## InGaSe2 (P-6m2)
HSE06+D3 results
formation enthalpy: -0.61 eV atom⁻¹